We ran r²SCAN on intermetallic Sr5YIn6 [No. 71] and found that its unscreened Drude plasma energy is 3.60 eV, its unscreened plasma energy (minimum over polarisation directions) is 3.10 eV, its lowest plasmon energy is 10.27 eV, its quasi-static Q_LSPR (−ε1/ε2) at 633 nm is 0.40, its solar energy absorption of an opaque layer is 37 % and its luminous transmittance of a 10 nm thick film is 29 %. We ran r²SCAN+U on orthorhombic yttrium orthoferrite and found that its splitting between the top valence band and the next same-spin band is 0.00 eV. When Bi2Ba6PS [No. 14] is calculated with r²SCAN+rVV10, the occupation n_3p per P atom is 5.0, the band center ε_3p − EF of occupied P states is -1.98 eV, the occupation n_3p per S atom is 5.5 and the band center ε_3p − EF of occupied S states is -3.80 eV. We ran r²SCAN+rVV10 on LiTlTe2 (lithium thallium telluride) [No. 122] and found that its energy separation ΔE to the next valence band is 0.00 eV. We ran r²SCAN+rVV10 on RbK2Tl2Cl5 (rubidium potassium thallium chloride) [No. 71] and found that its occupation n_4p per Rb atom is 6.0, its DOS-weighted average of E − E_VBM over occupied Rb 4p states is -9.50 eV, its occupation n_3p per K atom is 6.0, its DOS-weighted average of E − E_VBM over occupied K 3p states is -12.22 eV, its occupation n_6s per Tl atom is 1.9 and its DOS-weighted average of E − E_VBM over occupied Tl 6s states is -3.38 eV. We ran r²SCAN+U on NaZr2TiF11 [C2/m] and found that its effective valence band density of states (300 K) is 5.3e+20 per cm³ and its splitting between the top valence band and the next same-spin band is 0.06 eV. When Mg8Ir2Bi3 [Cmmm] is calculated with r²SCAN, the real relative permittivity (n² − k²) at 633 nm is -4.6 and the ε″(633 nm) is 19. When intermetallic Y4CoRh [No. 15] is calculated with r²SCAN, the ħω_p is 1.86 eV, the Fermi velocity vF (rms) is 2.43 ×10⁵ m/s, the ρ0λ product is 38.6 ×10⁻¹⁶ Ω m², the lowest plasma frequency ωp is 1.44 eV, the highest plasma frequency ωp in any direction is 2.19 eV and the electrical resistivity times electron mean free path (ρ·λ) for transport along the best axis is 29.7 ×10⁻¹⁶ Ω m².